Calculated properties

Task: estimate the r2SCAN+rVV10 result for the etch step *GaF + HF(g) → *GaF-F + H (on 1 Sb), where F is shared with Ga (HF splitting its H-F bond; once the site has reacted with 1 HF) on (110) face of GaSb with no preadsorbed species (1.58 nm² slab model) (remark: not checked against measurements).
Answer: initial-state adsorption energy E_ad (negative for binding) -0.82 eV and energy change on forming the product from the separated reactants -0.43 eV

Q: What does HSE06 ΔSCF on r2SCAN geometries give for the magnesium–sulfur complex (Mg_Ga–S_O) in monoclinic gallium(III) oxide (charge +3, on the O site with 3 Ga at 1.84 to 1.94 Å and the Ga site with 6 O at 1.94 to 2.07 Å, atom: S with 2 O at 1.60 to 1.61 Å, 1 Ga at 2.37 Å and 1 Mg at 2.50 Å, part of the defect) (remark: such values missed their lab check, which had only other elements)?
A: The S 2p XPS chemical shift vs. S on the O site (q = 0) is 5.83 eV.

Task: estimate the DD-PBE0 on r2SCAN geometries result for an excess Ni atom in non-crystalline SnO₂ (midgap Fermi level) (remark: not checked against measurements; a learned potential made the glass).
Answer: most stable charge state 3 e

Task: estimate the PBEsol on rescaled r2SCAN geometries result for interstitial Cl in RhSi (Pnma) (another low site, Cl takes a site of Si and pushes that atom out, Cl next to 6 Rh and 1 Si, host Si displaced off the lattice sites, 0.48 Å from the nearest ideal Si site) (remark: not checked against measurements).
Answer: ΔE without ZPE vs. the lowest-energy r2SCAN site (Cl next to 4 Rh and 3 Si, host Si off-lattice) 0.29 eV

Q: What does r2SCAN+rVV10 give for the band of the rock of CH3 bonded to C (mixed with the C-C stretch of CH3 bonded to C; the 3rd highest in wavenumber of 5 such; 5 modes per cell) at the reacting site after the step Si-H* + Mo(NtBu)2(NMe2)2 → Si-Mo(NtBu)2(NMe2)* + HNMe2 on H-terminated Si(100)-(2×1) (one H per dimer atom) (A_cell = 1.2 nm²) (remark: the product may have lower forms)?
A: The intensity-weighted average harmonic wavenumber is 933 1/cm and the harmonic wavenumber after deuteration (H → D) is 734 1/cm.

Q: What does LAK on r2SCAN geometries give for an In atom (with a share of the trapped electrons; neighbours O at 2.19, 2.23, 2.27 and 2.29 Å; nearest metal In at 3.10 Å; 3.23 Å from the defect) at interstitial H (charge -1; as a hydroxyl; nearest metals In at 2.7 Å, In at 2.8 Å, Zn at 2.9 Å, In at 3.2 Å and In at 3.3 Å) in amorphous In-Ga-Zn-O (In:Ga:Zn = 10:1:1) (remark: such values missed their lab check, which had only other elements; a learned potential made the glass; it may ionize in a larger cell; metals trap two of the electrons, and in HSE06 such forms are almost never as stable as charge +1)?
A: The ¹¹⁵In NQCC (C_Q) is 271 MHz and the η_Q is 0.69.

Q: What does rev-vdW-DF2 give for CH₃ on Ru(101̄5) at an initial Cp coverage of 1.8 nm⁻² (lateral cell area: 1.69 nm²)?
A: The q_ads (Bader) is -0.32 e, the adsorption-induced work function change is -0.06 eV and the largest harmonic frequency of the adsorbed species is 3000 1/cm.

Task: estimate the PBEsol result for an O adatom on Mg(0001) (remark: the same calculation in r2SCAN+rVV10 missed its lab check on barriers).
Answer: adatom migration barrier for hopping in the most favorable direction 0.794 eV

Task: estimate the r2SCAN+rVV10 result for the reaction Ge-O + NH3 → Ge-NH2 + H-O of one molecule with one Ge-O bond in GeO₂ (amorphous) (for one representative 1.77 Å Ge–O bond, attacked Ge coordinated by 4 O, leaving O by 2 Ge, Ge–O–Ge angle 113°) (remark: a learned potential made the glass; other bonds change too; the attacked bond doesn't fully break).
Answer: change in zero-point energy from the isolated gas molecule and empty glass to the transition state 0.07 eV and ZPE-corrected minus uncorrected reaction energy (both measured from the free gas and the empty glass) 0.11 eV

Q: What does LAK on r2SCAN geometries give for an H atom (of a hydroxyl; nearest O at 0.966 and 3.04 Å; its O has Zn at 1.98 Å (which has 4 O), Zn at 2.10 Å (3 O), In at 2.54 Å (6 O)) at interstitial H (charge -1; as a hydroxyl; nearest metals Zn at 2.6 Å, Zn at 2.7 Å, In at 3.0 Å, Ga at 3.5 Å and In at 3.8 Å) in amorphous InGaZnO4 of low density (4.75 g/cm³) (remark: such values missed their lab check, which had only other elements; a learned potential made the glass; the structure isn't a minimum in HSE06; metals trap two of the electrons, and in HSE06 such forms are almost never as stable as charge +1; includes a lasting rearrangement of the glass)?
A: The ²H quadrupolar coupling constant (C_Q) is 0.305 MHz and the η_Q is 0.02.

Q: What does r²SCAN give for vacancy-compensated Eu-doped HfO₂ in the antipolar Pbca structure, 18.8% Eu on cation sites, 4.69% V_O on O sites (zero pressure, one Hf₂₆Eu₆O₆₁ SQS) (remark: not checked against measurements; a more distorted form of the stress-free antipolar phase is lower)?
A: The minimum pseudocubic lattice parameter is 5.117 Å, the second-longest pseudocubic lattice parameter is 5.159 Å and the longest edge of the pseudocubic cell is 5.258 Å.

Task: estimate the B3LYP-D4/C-PCM result for the first reaction intermediate formed when the HF₂⁻ ion cleaves the Ga-N bond of GaCl₂(H₂O)-NHGa(OH)₂(H₂O) (a model cluster for GaN) in aqueous solution (3 further explicit waters, etchant at 1 mol/L, a path on which the metal first binds the new group; at this point: with the bond whole and a new group other than water on the metal).
Answer: distance between the central Ga and the leaving N 1.983 Å, new Ga–F bond length 1.852 Å and angle subtended at the central atom by the added group and the leaving group 125 deg

Q: What does r2SCAN molecular dynamics give for one impact of a neutral 5 eV O atom on unsupported ML h-BN (perpendicular incidence, target point 0.1 Å from the highest B, line 0.10 Å from the top B atom and 1.38 Å from the top N atom, substrate at 0 K, depth zero at the host's highest atom and negative above it) (remark: the total energy wasn't well conserved; one trajectory, not a mean)?
A: The potential energy gain after 112.4 fs is 1.99 eV.

Q: What does PBEsol ΔSCF on r2SCAN+rVV10 geometries give for an N atom (bonded to 2 C and Ti, and to Ge of the surface; one of 2 alike) of intact adsorbed Ti(NMe2)4 on pristine p(2×2)-reconstructed Ge(100) with buckled dimers (surface coverage 0.78 nm⁻²) (remark: not checked against measurements)?
A: The N 1s photoemission binding-energy shift ΔE_b from the N site bonded to 2 C and Ti in an isolated TDMAT molecule is 0.71 eV.

Task: estimate the CCSD(T)//ωB97X-D3(BJ) result for the gas-phase dissociative electron attachment e⁻ + Hdmamp → dmamp + H⁻ (parent molecule: 1-dimethylamino-2-methyl-2-propanol, dmamp: 1-dimethylamino-2-methyl-2-propoxyl radical) (remark: not checked against measurements).
Answer: reaction threshold energy from thermochemistry at 0 K 3.83 eV

Task: estimate the PBEsol result for an iron interstitial (Feᵢ) in 3C-silicon carbide (F4̄3m, #216) (in the lowest-lying minimum on its diffusion path) (remark: not checked against measurements).
Answer: relaxation volume of the defect with charge +2, electron chemical potential at the VBM 6.0 Å^3 and defect relaxation volume in charge state +2 at E_F = E_CBM 4.7 Å^3

Task: estimate the r2SCAN-D4//ωB97X-D3(BJ) result for the gas-phase dissociative ionization e⁻ + MoCl2(NMe2) → MoCl2 + NMe2⁺ (rearranged) + 2 e⁻ (remark: not checked against measurements).
Answer: reaction threshold energy from thermochemistry at 0 K 9.28 eV

Task: estimate the HSE06 on r2SCAN geometries result for an O atom (bonded to 2 In and 2 Zn; to 2 In and 1 Zn without the defect; 3.92 Å from the defect) at an O vacancy holding one H (charge -1; as H on metal; the missing O was bonded to 3 In and 1 Ga; nearest metals In at 2.2 Å, In at 2.6 Å, Ga at 2.7 Å, In at 2.8 Å and In at 3.3 Å) in amorphous In-Ga-Zn-O (In:Ga:Zn = 5:1:6) (remark: such values missed their lab check; a learned potential made the glass; it may ionize in a larger cell; metals trap two of the electrons, and in HSE06 such forms are almost never as stable as charge +1).
Answer: ¹⁷O quadrupole coupling C_Q (eQV_zz/h) 2.74 MHz

Task: estimate the HSE06 on r2SCAN geometries result for a Zn atom (bonded to 4 O; 2.77 Å from the defect) at interstitial H (charge +1; as a hydroxyl; nearest metals Ga at 2.4 Å, Zn at 2.5 Å, Zn at 2.6 Å, Zn at 2.8 Å and Ga at 2.9 Å) in Ga-Zn-O in the amorphous phase (Ga:Zn at. ratio 1:2) (remark: such values missed their lab check; a learned potential made the glass; includes a lasting rearrangement of the glass).
Answer: ⁶⁷Zn quadrupole coupling C_Q (eQV_zz/h) 28.3 MHz

Q: What does ωB97X-D3(BJ) give for gaseous Mg(OH)(dmap)⁺ (doublet, rearranged, cation of: (1-dimethylamino-2-propoxo)(hydroxo)magnesium)?
A: The minimum interatomic separation between Mg and O is 1.740 Å and the distance between the magnesium and nitrogen atoms is 4.611 Å.

Q: What does r2SCAN on HSE06 geometries give for a manganese-for-silicon substitution (Mn_Si) in zinc-blende Si₀.₅Ge₀.₅ (an ordered alloy, charge -1, spin 2, about Cs symmetry, nucleus: Mn with 4 Ge at 2.46 to 2.52 Å, part of the defect and with the most spin) (remark: transition-metal guests' couplings missed their lab check; may be spin-contaminated; the orbital term is left out, and may be large)?
A: The isotropic part of the manganese-55 hyperfine interaction is 8.86 MHz and the ⁵⁵Mn anisotropic hyperfine coupling b (A∥ = a + 2b) is -9.26 MHz.

Q: What does rev-vdW-DF2 give for the dissociation of adsorbed H₂ into 2 H adatoms on Mo(321) with (CH₃)₃CN preadsorbed at 3.0 nm⁻² (lateral cell area: 1.67 nm²) (remark: not checked against measurements; the layer rearranges into a higher form than its reference, and a lower one may exist; an adsorbed state may be short-lived; it may split as it lands; the layer has a lower arrangement that the search missed; the search may have missed a lower arrangement of the layer)?
A: The reaction energy with each species adsorbed separately is -1.51 eV.

Q: What does r2SCAN+rVV10 give for the reaction NH3 → NH2* + H* (dissociative adsorption) on bare wurtzite ZnO(10-10) (1.34 nm² cell) (remark: this method missed its lab check on barriers)?
A: The ΔE‡ relative to the adsorbed reactants is 0.92 eV, the ΔE_TS (vs. separated reactants) is -0.57 eV and the E_a (reverse) is 0.08 eV.

Q: What does RPBE on r2SCAN geometries give for an extra Sb atom in amorphous Cu50Ta50 (relaxed from the largest voids, mean over sites) (remark: not checked against measurements; a learned potential made the glass)?
A: The solution energy with bulk antimony as the reference state is 0.70 eV and the E_sol at the saddle point of the easiest hop, referenced to bulk Sb is 1.72 eV.